Within optB88-vdW//rev-vdW-DF2, the reaction MoH2Cp2* → MoHCp2* + H* on Si-terminated tetragonal MoSi2(112) precovered with 7.3 H per nm² (slab cell with a surface area of 1.65 nm²) (remark: the same calculation in rev-vdW-DF2 missed its lab check on clean surfaces' barriers; the surface itself rearranges; the clean surface was searched harder than the layer; the clean surface's value is doubtful) is found to have an energy of the transition state less that on the clean surface, both relative to the gas of 0.19 eV.
Within r²SCAN+rVV10, the band of the skeletal bend at N bonded to two C, Ir and Ti (mixed with the symmetric Ti-N stretch of N bonded to two C, Ir and Ti; rock of CH3 bonded to N; the higher in wavenumber of 2 such; one mode per cell) at the reacting site after the step Ti(NMe2)4 → Ti(NMe2)3* + NMe2* on Ir(111) with no preadsorbed species (1.0 nm² per periodic cell) (remark: such values missed their lab check in r2SCAN+rVV10; the product may have lower forms) is found to have a harmonic wavenumber of 534 cm-1 and a harmonic wavenumber with D in place of H of 468 cm-1.